Computed values

* gas-phase reaction Te(SiMe3)Cl → TeCl + SiMe3: r2SCAN-D4//PBE0-D3(BJ) (remark: spin-orbit coupling is treated only roughly) bond dissociation enthalpy at 298 K 260.1 kJ/mol
* the gas-phase reaction Ru(OAc)2 → Ru(OAc) + OAc: ωB97M-V//PBE0-D3(BJ) (remark: not checked against measurements) bond dissociation enthalpy at 298 K 451.8 kJ/mol, Gibbs energy of reaction at 298 K and 1 bar 389 kJ/mol, Gibbs energy of reaction at 500 K and 1 bar 346 kJ/mol, Gibbs energy of reaction at 700 K and 1 bar 303 kJ/mol
* gas-phase reaction ZnH(SH) → ZnH + SH: r2SCAN-D4//PBE0-D3(BJ) (remark: not checked against measurements) bond dissociation enthalpy at 298 K 355.1 kJ/mol
* gas-phase reaction AlMe3(PH3) → AlMe3 + PH3: ωB97M-V//PBE0-D3(BJ) (remark: this method missed its lab check) bond dissociation enthalpy at 298 K 37.8 kJ/mol, Gibbs energy of reaction at 298 K and 1 bar -5 kJ/mol, Gibbs energy of reaction at 500 K and 1 bar -33 kJ/mol, Gibbs energy of reaction at 700 K and 1 bar -60 kJ/mol
* gas-phase reaction AlMe2Cl(py) → AlMe2Cl + pyridine, py: pyridine: CCSD(T)//PBE0-D3(BJ) bond dissociation enthalpy at 298 K 127.6 kJ/mol
* gas-phase reaction W(C2H4)(CO)5 → W(C2H4)(CO)4 + CO: ωB97M(2)//PBE0-D3(BJ) (remark: this method missed its lab check) bond dissociation enthalpy at 298 K 164.2 kJ/mol
* gas-phase reaction ZrCpH3 → ZrCpH2 + H: ωB97M(2)//PBE0-D3(BJ) (remark: not checked against measurements) bond dissociation enthalpy at 298 K 306.5 kJ/mol
* gas-phase reaction SnF4(OH2) → SnF4 + H2O: ωB97M-V//PBE0-D3(BJ) (remark: not checked against measurements) bond dissociation enthalpy at 298 K 71.0 kJ/mol, Gibbs energy of reaction at 298 K and 1 bar 34 kJ/mol, Gibbs energy of reaction at 500 K and 1 bar 9 kJ/mol, Gibbs energy of reaction at 700 K and 1 bar -16 kJ/mol
* gas-phase reaction BiH2(SiMe3) → BiH2 + SiMe3: CCSD(T)//PBE0-D3(BJ) (remark: not checked against measurements) bond dissociation enthalpy at 298 K 230.3 kJ/mol
* gas-phase reaction TaF4(NMe2) → TaF4 + NMe2: r2SCAN-D4//PBE0-D3(BJ) (remark: not checked against measurements) bond dissociation enthalpy at 298 K 340.5 kJ/mol
* gas-phase reaction LiI → Li + I: PBE0-D3(BJ) (remark: not checked against measurements) bond dissociation enthalpy at 298 K 328.0 kJ/mol, reaction entropy at 298 K and 1 bar 88 J/(mol K)
* gas-phase reaction InHCl2 → InHCl + Cl: r2SCAN-D4//PBE0-D3(BJ) (remark: not checked against measurements) bond dissociation enthalpy at 298 K 378.2 kJ/mol
* gas-phase reaction AgCl(CNMe) → AgCl + CNMe, CNMe: methyl isocyanide: PBE0-D3(BJ) (remark: not checked against measurements) bond dissociation enthalpy at 298 K 163.4 kJ/mol, reaction entropy at 298 K and 1 bar 146 J/(mol K)
* gas-phase reaction SbEt2 → SbEt + Et: ωB97M-V//PBE0-D3(BJ) bond dissociation enthalpy at 298 K 210.1 kJ/mol, Gibbs energy of reaction at 298 K and 1 bar 155 kJ/mol, Gibbs energy of reaction at 500 K and 1 bar 117 kJ/mol, Gibbs energy of reaction at 700 K and 1 bar 79 kJ/mol
* gas-phase reaction SiBr(OMe)3 → SiBr(OMe)2 + OMe: ωB97M-V//PBE0-D3(BJ) (remark: not checked against measurements) bond dissociation enthalpy at 298 K 505.1 kJ/mol, Gibbs energy of reaction at 298 K and 1 bar 449 kJ/mol, Gibbs energy of reaction at 500 K and 1 bar 410 kJ/mol, Gibbs energy of reaction at 700 K and 1 bar 372 kJ/mol
* gas-phase reaction W(C6H6)(CO)3 → W(CO)3 + C6H6: ωB97M(2)//PBE0-D3(BJ) (remark: not checked against measurements) bond dissociation enthalpy at 298 K 359.4 kJ/mol
* gas-phase reaction AuMe3(N2) → AuMe3 + N2: r2SCAN-D4//PBE0-D3(BJ) (remark: this method missed its lab check) bond dissociation enthalpy at 298 K 37.8 kJ/mol
* gas-phase reaction HfCl3(OPh) → HfCl3 + OPh: CCSD(T)//PBE0-D3(BJ) (remark: not checked against measurements) bond dissociation enthalpy at 298 K 449.0 kJ/mol
* gas-phase reaction Ta(NEt)(OtBu)3 → Ta(NEt)(OtBu)2 + OtBu: ωB97M-V//PBE0-D3(BJ) (remark: not checked against measurements) bond dissociation enthalpy at 298 K 487.4 kJ/mol, Gibbs energy of reaction at 298 K and 1 bar 423 kJ/mol, Gibbs energy of reaction at 500 K and 1 bar 376 kJ/mol, Gibbs energy of reaction at 700 K and 1 bar 331 kJ/mol
* gas-phase reaction GaCl(NMe2)2 → Ga(NMe2)2 + Cl: PBE0-D3(BJ) (remark: not checked against measurements) bond dissociation enthalpy at 298 K 436.2 kJ/mol, reaction entropy at 298 K and 1 bar 136 J/(mol K)
* gas-phase reaction Mo(CO)5(N2) → Mo(CO)5 + N2: ωB97M(2)//PBE0-D3(BJ) (remark: this method missed its lab check) bond dissociation enthalpy at 298 K 86.8 kJ/mol
* gas-phase reaction S(NH2)2 → S(NH2) + NH2: r2SCAN-D4//PBE0-D3(BJ) (remark: not checked against measurements) bond dissociation enthalpy at 298 K 233.5 kJ/mol
* gas-phase reaction CF → C + F: CCSD(T)//PBE0-D3(BJ) bond dissociation enthalpy at 298 K 539.5 kJ/mol
* gas-phase reaction OsO4 → OsO3 + O: PBE0-D3(BJ) (remark: not checked against measurements) bond dissociation enthalpy at 298 K 429.9 kJ/mol, reaction entropy at 298 K and 1 bar 159 J/(mol K)
* gas-phase reaction VBr2 → VBr + Br: PBE0-D3(BJ) bond dissociation enthalpy at 298 K 389.8 kJ/mol, reaction entropy at 298 K and 1 bar 128 J/(mol K)
* gas-phase reaction AuMe3(NH3) → AuMe3 + NH3: r2SCAN-D4//PBE0-D3(BJ) (remark: this method missed its lab check) bond dissociation enthalpy at 298 K 112.2 kJ/mol
* gas-phase reaction GaCl2(StBu) → GaCl2 + StBu: r2SCAN-D4//PBE0-D3(BJ) (remark: not checked against measurements) bond dissociation enthalpy at 298 K 313.0 kJ/mol
* gas-phase reaction Cu(hfac)(CO) → Cu(hfac) + CO, hfac: hexafluoroacetylacetonato: PBE0-D3(BJ) (remark: this method missed its lab check) bond dissociation enthalpy at 298 K 161.1 kJ/mol, reaction entropy at 298 K and 1 bar 148 J/(mol K)
* gas-phase reaction Ti(NHtBu)4 → Ti(NHtBu)3 + NHtBu: ωB97M-V//PBE0-D3(BJ) (remark: not checked against measurements) bond dissociation enthalpy at 298 K 330.3 kJ/mol, Gibbs energy of reaction at 298 K and 1 bar 269 kJ/mol, Gibbs energy of reaction at 500 K and 1 bar 224 kJ/mol, Gibbs energy of reaction at 700 K and 1 bar 180 kJ/mol
* gas-phase reaction TaI2 → TaI + I: PBE0-D3(BJ) (remark: a ground state's spin is unsure; spin-orbit coupling is treated only roughly) bond dissociation enthalpy at 298 K 397.5 kJ/mol, reaction entropy at 298 K and 1 bar 119 J/(mol K)
* the gas-phase reaction Ti(NMe2)(OMe)3 → Ti(OMe)3 + NMe2: ωB97M(2)//PBE0-D3(BJ) (remark: not checked against measurements) bond dissociation enthalpy at 298 K 297.3 kJ/mol
* the gas-phase reaction GeCl2(NH2)2 → GeCl(NH2)2 + Cl: PBE0-D3(BJ) bond dissociation enthalpy at 298 K 395.2 kJ/mol, reaction entropy at 298 K and 1 bar 146 J/(mol K)